Calculated properties

Y2O3 (space group R-3c), -2.4% biaxial strain in the (11-20) plane, other dimensions held
functional: PBE
remark: doubtful
harmonic mean of the directional hole effective masses: 1.706 m_e

AlLiC₂O₆ (space group #148)
functional: LDA
remark: doubtful
harmonic mean of the directional hole effective masses: 3.247 m_e

Al₂SeS (space group #160), at 4.5 gigapascals
functional: PBE
harmonic mean of the directional hole effective masses: 0.405 m_e

Ta₂AgLiO₆ (space group #146)
functional: PBE
remark: doubtful
harmonic mean of the directional hole effective masses: 2.028 m_e

Sn₂ZrSiO₈ (space group #156), using the TiSn₂SiO₈ cell parameters
functional: PW91
harmonic mean of the directional hole effective masses: 3.227 m_e

TiSiC₂ (space group #186), +3% isotropic strain within the (0001) plane
functional: PBE
remark: doubtful
harmonic mean of the directional hole effective masses: 0.850 m_e

BeBrCl (space group #46), uniaxial [001] strain of +2%
functional: LDA
remark: doubtful
harmonic mean of the directional hole effective masses: 4.029 m_e

La₂Na₂Si₃O₁₀ (space group #139)
functional: r²SCAN
harmonic mean of the directional hole effective masses: 1.284 m_e